Formula & Space group & Case & Functional & Remark & Result \\
\hline
bare TiSi$_{2}$ (001) substrate (C54 phase) & - & surface Ti atom (bonded to H and 8 Si, and to Ge of the adsorbate; level with the adsorbate-free surface's top heavy atom) beside reacted GeH4 (split into GeH3 (on Si and Ti) and H (on Si and Ti)), surface concentration Γ = 0.64 nm⁻² & RPBE ΔSCF on r2SCAN+rVV10 geometries & its lab check passed, but had no case like this; the thin slab distorts; the surface is metastable, as it has a lower form; its calibration, in a metal, may not carry over; other products may be lower & core-level Ti 2p3/2 binding energy (from the Fermi level, calibrated to one measured line) 453.73 eV \\
gold (Au) & Fm$\bar{3}$m & substitutional Ru (RuAu) & RPBE & it's magnetic in only some functionals & local magnetic moment of the Ru defect atom along the cell's 0.00 μB \\
substitutional H on an O site (H_O) in amorphous InGaZnO$_{4}$ quenched at 3 K/ps & - & H attached to Zn (1.56 Å) and a second Zn (1.65 Å), 2.25 Å from the closest O, charge state q = -1 & r2SCAN & a learned potential made the glass; this method's wavenumbers just missed their lab check & highest harmonic wavenumber of H 1896 cm-1; Bader charge of H -0.43 e \\
one Ti atom replacing one Al atom 5.8 Å under the Al-terminated (100) face of RuAl & - & - & BEEF-vdW on rescaled rev-vdW-DF2 geometries & the same calculation in rev-vdW-DF2 missed its lab check on pure metals & substitution energy (Ti taken from solid Ti, Al returned to solid Al) -0.57 eV \\
glassy phosphosilicate network of composition Si$_{32}$P$_{4}$O$_{74}$ with 0.125 P atoms per Si & - & one HCl molecule, energetically preferred site in one glass model, centered 3.03 Å from the nearest atom of the unperturbed network, closest approach H–O at 1.78 Å, guest at rest & r2SCAN+rVV10 & the glass is a bond-switching model; for the intact gas, which may also react with the glass & harmonic wavenumber of the guest with the glass held still (highest mode) 2560 cm-1; harmonic wavenumber of the guest with the glass held still (2nd highest mode) 540 cm-1; harmonic wavenumber of the guest with the glass held still (3rd highest mode) 490 cm-1; harmonic wavenumber of the guest with the glass held still (4th highest mode) 130 cm-1; harmonic wavenumber of the guest with the glass held still (5th highest mode) 100 cm-1; harmonic wavenumber of the guest with the glass held still (6th highest mode) 80 cm-1 \\
amorphous Al$_{2}$O$_{3}$ surface at a coverage of 7.2 OH per nm² & - & C atom (in C2H6ClSi; bonded to 3 H and Si; one of 2 alike) of reacted SiMe2Cl2 (split into C2H6ClSi (on O) and Cl (with no bond to the surface)), surface concentration Γ = 0.90 nm⁻² & r2SCAN ΔSCF on r2SCAN+rVV10 geometries & not checked against measurements; one small patch, and a learned potential made the glass; the surface is metastable, as it has a lower form; other products may be lower & core-level C 1s binding-energy shift (relative to C bonded to 3 H and Si in gaseous SiMe2Cl2) -1.37 eV; initial-state part of the C 1s shift (relative to C bonded to 3 H and Si in gaseous SiMe2Cl2) -0.50 eV; final-state (screening) part of the C 1s shift (relative to C bonded to 3 H and Si in gaseous SiMe2Cl2) -0.87 eV \\
cubic scandium sesquioxide & - & Mg substitutional on Sc (MgSc), at the 24d position, 6 × O at ⟨d⟩ = 2.12 Å & r2SCAN with HSE06 band edges + a polaron self-interaction correction & a charge may not be stable; such peaks were too low in GaN; this method missed its lab check on levels & emission peak if radiative (electron capture at charge 0) 3.50 eV \\
hydroxylated monoclinic ZrO2(-111), with 4.5 bridging OH per nm² & - & reaction O-H* + O-Hf(NEtMe)3* → (O)2Hf(NEtMe)2* + HNEtMe (later ligand exchange; following O-H* + Hf(NEtMe)4 → O-Hf(NEtMe)3* + HNEtMe; the grafted Hf is bonded to two O of the surface), 1.33 nm² cell & r2SCAN+rVV10 & other bonds change too & zero-point correction to the reaction energy (to the separated products) 0.00 eV \\
amorphous In-Ga-Zn-O (In:Ga:Zn = 2:1:2) & - & In atom (bonded to 5 O; 3.26 Å from the defect) at an O vacancy (charge +2; the missing O was bonded to 3 In; nearest metals In at 2.5 Å, In at 2.5 Å, In at 2.5 Å, In at 3.3 Å and Zn at 3.4 Å) & LAK on r2SCAN geometries & such values missed their lab check, which had only other elements; a learned potential made the glass; includes a lasting rearrangement of the glass & quadrupole coupling C_Q of ¹¹⁵In 251 MHz \\
Si$_{3}$Ge (space group P-4m2) with substitutional P occupying 2.08% of the Si sublattice (7.5×10²⁰ atoms/cm³) & - & ordered alloy, periodic array of neutral dopants, site beside 4 Si, at the undoped r2SCAN lattice, site symmetry -42m, no spin-orbit coupling & HSE06 on r2SCAN geometries & this method missed its lab check; another form is close in energy, and other methods may prefer it & calculated change in the band gap on doping (between the host-like band edges) 0.000 eV \\
transition state of the gas-phase reaction Si(CH3)2(N(CH3)2)2 + Si(OH)2(OSiH3)2 → Si(CH3)2(N(CH3)2)(OSi(OH)(OSiH3)2) + HN(CH3)2 & - & singlet path; second reactant: a molecular model of a geminal silanol; surface modeled: silica & ωB97X-D3(BJ) & - & Si-N distance (breaking bond) 1.92 Å; Si-N Mayer bond order (breaking bond) 0.72; H-O distance (breaking bond) 1.73 Å; H-O Mayer bond order (breaking bond) 0.10; Si-O distance (forming bond) 2.34 Å; Si-O Mayer bond order (forming bond) 0.27 \\
gas-phase ion-pair formation e⁻ + CuH(acac) → CuH⁺ + acac⁻ + e⁻ & - & acac: acetylacetonato & r2SCAN-D4//ωB97X-D3(BJ) & not checked against measurements & thermochemical threshold energy at 0 K 9.68 eV \\